{"formula": "bare rutile TiO2(110)", "case": "surface Ti atom (bonded to 5 O, and to O of the adsorbate; 1.3 Å below the adsorbate-free surface's top heavy atom; one of 2 alike) beside reacted hexafluoroacetylacetone (enol) (split into C5HF6O2 (on Ti) and H (on O)), coverage 0.87 per nm²", "xc": "r²SCAN ΔSCF on r²SCAN+rVV10 geometries", "remark": "its lab check passed, but had no case like this; other products may be lower; less sure, as electrons probably drifted into a level that the hole pulls down; less sure for a transition metal in a compound", "Ti 2p3/2 binding energy shift relative to the substrate peak [eV]": 0.19, "Ti 2p3/2 XPS shift due to final-state effects, measured from the substrate's own peak [eV]": -0.05}
{"formula": "bare C54-TiSi2(001)", "case": "surface Ti atom (bonded to 8 Si, and to N of the adsorbate; 0.1 Å above the adsorbate-free surface's top heavy atom) beside reacted ZrCp(NMe2)3 (split into C9H17N2Zr (on Si and Ti) and C2H6N (on Ti)), coverage 0.64 per nm²", "xc": "PBEsol ΔSCF on r²SCAN+rVV10 geometries", "remark": "its lab check passed, but had no case like this; the thin slab distorts; the surface is metastable, as it has a lower form; other products may be lower", "Ti 2p3/2 binding energy shift relative to the substrate peak [eV]": 0.70}